{"formula": "Zn2Sb2O7", "sg": "C2/m", "xc": "DFT-PBEsol", "wavenumber of the lowest-lying optical phonon at the Brillouin zone centre (negative if imaginary) [cm^-1]": 57.73, "orientationally averaged electronic relative permittivity εr,∞": 4.045, "static refractive index n(0) averaged over directions": 2.011}